1. reduced-density amorphous InGaZnO₄ (ρ = 5.24 g cm⁻³), O atom (bonded to 1 In, 1 Ga and 2 Zn at 1.84 to 2.18 Å), quenched structure 3, no defects: LAK on r²SCAN geometries (remark: such values missed their lab check; a learned potential made the glass) C_Q(¹⁷O) 2.72 MHz